DFT results

Compound, System, Functional, Remark, Result
α-cristobalite SiO2(101) with a single-silanol density of 4.9 nm⁻², "band of the Si-O stretch of OH bonded to Si (one mode per cell) at the reacting site after the step Hf-O-H* + Ti(OMe)4 → Hf-O-Ti(OMe)3* + MeOH (earlier: HfCl4 binds at O-H and loses Cl as HCl, then H2O replaces the grafted group's Cl with OH, releasing HCl (three times)), computational cell 1.6 nm² in area", rev-vdW-DF2, not checked against measurements; the product may have lower forms, out-of-plane IR intensity per cell 49 km/mol
hydroxylated m-HfO2(-111) with 2.3 terminal and 2.3 bridging OH groups per nm², "band of the antisymmetric C-H stretch of CH3 bonded to Al (2 modes per cell) at the reacting site after the step O-H* + AlMe3 → O-AlMe2* + CH4, computational cell 1.3 nm² in area", rev-vdW-DF2, not checked against measurements; the product may have lower forms, out-of-plane IR intensity per cell 8.5 km/mol
H-passivated Si(100)-2×1 surface made up of H–Si–Si–H dimers, "band of the skeletal bend at C bonded to three C and Hf (mixed with the skeletal bend at CH bonded to two C and Hf; the higher in wavenumber of 2 such; 2 modes per cell) at the reacting site after the step Si-H* + Hf(MeCp)2Me(OMe) → Si-Hf(MeCp)2(OMe)* + CH4, computational cell 1.2 nm² in area", GGA-PBEsol, not checked against measurements; the product may have lower forms, out-of-plane IR intensity per cell 0.0 km/mol
Ir(111) (clean), "band of the bend of CH bonded to two C and Co (mixed with the C-C stretch of CH bonded to two C and Co; the 4th highest in wavenumber of 6 such; 2 modes per cell) at the reacting site after the step CoCp(CO)2 → Co(C5H5)(CO)* + CO*, computational cell 1.0 nm² in area", r2SCAN+rVV10, not checked against measurements; the product may have lower forms, out-of-plane IR intensity per cell 0.4 km/mol
β-Si3N4(0001) with surface densities of 6.0 nm⁻² for NH2 and 6.0 nm⁻² for NH, "band of the C-C stretch of CH2 bonded to C and Si (mixed with the rock of CH3 bonded to C; the higher in wavenumber of 2 such; one mode per cell) at the reacting site after the step N-H* + Si(nPr)(OMe)3 → N-Si(nPr)(OMe)2* + MeOH, computational cell 1.5 nm² in area", r2SCAN+rVV10, not checked against measurements; the product may have lower forms, out-of-plane IR intensity per cell 8.4 km/mol
clean germanium (100) surface with p(2×2) dimer buckling, "band of the symmetric C-H stretch of CH3 bonded to N (the higher in wavenumber of 2 such; 2 modes per cell) at the reacting site after the step Hf(NEtMe)4 → Hf(NEtMe)3* + NEtMe*, computational cell 1.3 nm² in area", r2SCAN+rVV10, not checked against measurements; the product may have lower forms, out-of-plane IR intensity per cell 25 km/mol
clean Si0.25Ge0.75(001) (2 × 1), "band of the antisymmetric Si-H stretch of SiH3 bonded to Si (one mode per cell) at the reacting site after the step SiH4(g) → SiH3* + H* (at the two atoms of one dimer (bare Si and bare Si)), computational cell 2.5 nm² in area", rev-vdW-DF2, not checked against measurements; the product may have lower forms, out-of-plane IR intensity per cell 0.4 km/mol
OH-terminated amorphous InGaZnO4 (6.9 OH nm⁻²), "band of the In-O stretch of OH bonded to Ga and In (mixed with the skeletal bend at OH bonded to Ga and In; skeletal bend at Mo bonded to Cl and four O; one mode per cell) at the reacting site before the step O-MoO2Cl* + H2O → O-MoO2(OH)* + HCl (earlier: MoO2Cl2 binds at O-H and loses Cl as HCl), computational cell 1.2 nm² in area", GGA-PBEsol, "not checked against measurements; one small patch, and a learned potential made the glass; less sure, as it couples to atoms that were held; rough, from few k-points", IR intensity per cell summed over both in-plane directions 110 km/mol
bare rutile SnO2(110), "band of the antisymmetric Sn-O stretch of O bonded to Mo and three Sn (the higher in wavenumber of 2 such; one mode per cell) at the reacting site after the step MoO2Cl2 → MoO2Cl* + Cl*, 1.3 nm² cell", rev-vdW-DF2, "not checked against measurements; the product may have lower forms; less sure, as it couples to atoms that were held", out-of-plane IR intensity per cell 0.4 km/mol
bare (100) facet of TiN, "band of the Mo-O stretch of O bonded to Mo and Ti (mixed with the Ti-O stretch of O bonded to Mo and Ti; the lower in wavenumber of 2 such; one mode per cell) at the reacting site after the step MoO2Cl2 → MoO2Cl* + Cl*, computational cell 1.2 nm² in area", r2SCAN+rVV10, not checked against measurements; the product may have lower forms, out-of-plane IR intensity per cell 13 km/mol
(0001)-oriented α-Al2O3 with a hydroxylated surface (15.3 bridging OH sites/nm²), "band of the torsion of CH3 bonded to Si (mixed with the skeletal bend at OH bonded to two Al; skeletal bend at Al bonded to six O; 4 modes per cell) at the reacting site before the step O-SiMe3* + AlMe3 → O-AlMe2* + SiMe4 (earlier: SiMe3(NMe2) binds at O-H and loses NMe2 as HNMe2), computational cell 1.4 nm² in area", GGA-PBEsol, "not checked against measurements; less sure, as it couples to atoms that were held; rough, from few k-points", IR intensity per cell summed over both in-plane directions 27 km/mol
Mo(110) (clean), "band of the W-F stretch of F bonded to Mo and W (2 modes per cell) at the reacting site before the step WF5* → WF4* + F* (earlier: WF6 dissociates at its bond to F), computational cell 1.1 nm² in area", r2SCAN+rVV10, not checked against measurements, out-of-plane IR intensity per cell 4.5 km/mol
AlN(10-10) surface with each top-layer Al capped by one NH2 and each top-layer N by one H, "band of the antisymmetric N-H stretch of NH2 bonded to Hf (2 modes per cell) at the reacting site after the step N-H* + N-Hf(NH2)3* → (N)2Hf(NH2)2* + NH3 (earlier: HfCl4 binds at N-H and loses Cl as HCl, then NH3 replaces the grafted group's Cl with NH2, releasing HCl (three times)), computational cell 0.9 nm² in area", GGA-PBEsol, "not checked against measurements; the product may have lower forms; rough, from few k-points", IR intensity per cell summed over both in-plane directions 34 km/mol
Al(111) (clean), "band of the C-H stretch of CH bonded to Al and two C (mixed with the C-H stretch of CH bonded to two C; one mode per cell) at the reacting site after the step RuCp2 → Ru(C5H5)* + C5H5*, computational cell 1.1 nm² in area", GGA-PBEsol, not checked against measurements; the product may have lower forms, out-of-plane IR intensity per cell 0.0 km/mol
W(110) (clean), "band of the C-C stretch of CH bonded to two C and W (mixed with the bend of CH bonded to two C and three W; the lower in wavenumber of 2 such; 2 modes per cell) at the reacting site after the step RuCp2 → Ru(C5H5)* + C5H5*, computational cell 1.1 nm² in area", rev-vdW-DF2, not checked against measurements; the product may have lower forms, out-of-plane IR intensity per cell 2.2 km/mol
bare Ru(0001), "band of the skeletal bend at CH bonded to two C and Co (mixed with the antisymmetric Co-C stretch of CH bonded to two C and Co; 2 modes per cell) at the reacting site after the step CoCp(CO)2 → Co(C5H5)(CO)* + CO*, 1.0 nm² cell", GGA-PBEsol, not checked against measurements; the product may have lower forms, out-of-plane IR intensity per cell 2.5 km/mol
Cu(100) (clean), "band of the umbrella of CH3 bonded to N (mixed with the antisymmetric deformation of CH3 bonded to Si; 2 modes per cell) at the reacting site after the step SiMe3(NMe2) → SiMe3* + NMe2*, computational cell 1.0 nm² in area", r2SCAN+rVV10, not checked against measurements; the product may have lower forms, out-of-plane IR intensity per cell 0.1 km/mol
"GaAs(110), with one OH on each top Ga and one H on each top As", "band of the torsion of OH bonded to Ga (mixed with the skeletal bend at Mo bonded to Cl and three O; the 3rd highest in wavenumber of 3 such; one mode per cell) at the reacting site after the step O-H* + MoO2Cl2 → O-MoO2Cl* + HCl, 1.4 nm² cell", GGA-PBEsol, "not checked against measurements; the product may have lower forms; less sure, as it couples to atoms that were held", out-of-plane IR intensity per cell 0.3 km/mol